crystal, symmetry, method, optical anisotropy Δn (n_e − n_o), observed
zinc-blende AlSb, -, GGA-PBEsol, 0.000, -
vacancy-ordered double perovskite Cs2SnBr6, -, GGA-PBEsol, 0.000, -
Mg3As2, Pn-3m, GGA-PBEsol, 0.000, -
BaSrZnTeO6, F-43m, PBEsol+U, 0.000, -
In3GaP4, P-43m, GGA-PBEsol, 0.000, -
CuAg3I4, P-43m, GGA-PBEsol, 0.000, -
γ-AgI, -, GGA-PBEsol, 0.000, "AgI (iodyrite, P63mc): size of the birefringence 0.01 (single crystal, at 589 nm)"
Li4Zn4AsP3, P-43m, GGA-PBEsol, 0.000, -
cubic CdTe, -, GGA-PBEsol, 0.000, -
AlB3As4, P-43m, GGA-PBE, 0.000, -
Al6GaBP8, F-43m, GGA-PBEsol, 0.000, -
B4Sb3P, P-43m, GGA-PBEsol, 0.000, -
CsRbCd2Br6, Fm-3m, GGA-PBEsol, 0.000, -
zinc-blende ZnSe, -, GGA-PBE, 0.000, -
Zr4Co4BiSb3, P-43m, GGA-PBE, 0.000, -
Ga4AsP3, P-43m, GGA-PBE, 0.000, -
Cs2PbGeCl6, Fm-3m, GGA-PBEsol, 0.000, -
BSb, F-43m, GGA-PBE, 0.000, -
Cd4SeS3, P-43m, GGA-PBEsol, 0.000, -